{"formula": "4H-SiC", "case": "(Al(Si) + Al(Si)) complex, 4H polytype, charge -1, spin 1/2, on the hexagonal site of Si and the hexagonal site of Si, about Cs symmetry, nucleus: Si with 4 C at 1.83 to 1.90 Å, 1.83 Å from the atom with the most spin, mean of 2 alike", "xc": "r2SCAN on HSE06 geometries", "remark": "the isotropic part lacks core polarization", "isotropic hyperfine constant a(²⁹Si) [MHz]": 17.9, "anisotropic ²⁹Si hyperfine constant b (A∥ = a + 2b) [MHz]": -0.16}
{"formula": "Si", "case": "Mg(i) defect, charge +1, spin 1/2, about Td symmetry, nucleus: Si with 4 Si at 2.34 to 2.35 Å, 4.84 Å from the atom with the most spin, mean of 4 alike", "xc": "HSE06", "remark": "probably depends on the cell's size; sensitive to the k-mesh; the isotropic part lacks core polarization", "isotropic hyperfine constant a(²⁹Si) [MHz]": -62.5, "anisotropic ²⁹Si hyperfine constant b (A∥ = a + 2b) [MHz]": -2.16}
{"formula": "β-Si3N4", "sg": "P63/m", "case": "Ge on Si's site next to Hf on Si's site, charge -1, spin 1/2, about C1 symmetry, nucleus: Si with 4 N at 1.65 to 1.74 Å, 3.09 Å from the atom with the most spin", "xc": "r2SCAN on HSE06 geometries", "remark": "this charge is never the stable one; the isotropic part lacks core polarization", "isotropic hyperfine constant a(²⁹Si) [MHz]": -58.5, "anisotropic ²⁹Si hyperfine constant b (A∥ = a + 2b) [MHz]": -3.00}
{"formula": "zinc blende SiGe", "case": "Nb(Si) defect, an ordered alloy, charge 0, spin 1/2, about D2d symmetry, nucleus: Si with 4 Ge at 2.39 to 2.40 Å, 7.85 Å from the atom with the most spin, mean of 8 alike", "xc": "PBEsol on HSE06 geometries", "remark": "the isotropic part lacks core polarization", "isotropic hyperfine constant a(²⁹Si) [MHz]": -2.29, "anisotropic ²⁹Si hyperfine constant b (A∥ = a + 2b) [MHz]": 0.12}
{"formula": "HfSiO4", "sg": "I41/amd", "case": "Sn(Hf) defect, charge -1, spin 1/2, about D2d symmetry, nucleus: Si with 4 O at 1.61 to 1.63 Å, 3.65 Å from the atom with the most spin, mean of 4 alike", "xc": "r2SCAN on HSE06 geometries", "remark": "this charge is never the stable one; the isotropic part lacks core polarization", "isotropic hyperfine constant a(²⁹Si) [MHz]": -16.9, "anisotropic ²⁹Si hyperfine constant b (A∥ = a + 2b) [MHz]": -1.40}
{"formula": "ZrSiO4", "sg": "I41/amd", "case": "(V(O) + La(Zr)) complex, charge +2, spin 1/2, about C1 symmetry, nucleus: Si with 4 O at 1.61 to 1.65 Å, 2.89 Å from the atom with the most spin", "xc": "PBEsol on HSE06 geometries", "remark": "the defect's images may have set the spin's place; the isotropic part lacks core polarization", "isotropic hyperfine constant a(²⁹Si) [MHz]": 10.4, "anisotropic ²⁹Si hyperfine constant b (A∥ = a + 2b) [MHz]": -0.45}
{"formula": "α-quartz SiO2", "sg": "P3221", "case": "Ga on Si's site next to interstitial Cu, charge +1, spin 1/2, about C1 symmetry, nucleus: Si with 4 O at 1.59 to 1.64 Å, 2.82 Å from the atom with the most spin", "xc": "DD-PBE0 on HSE06 geometries", "remark": "the isotropic part lacks core polarization", "isotropic hyperfine constant a(²⁹Si) [MHz]": 1.72, "anisotropic ²⁹Si hyperfine constant b (A∥ = a + 2b) [MHz]": 0.50}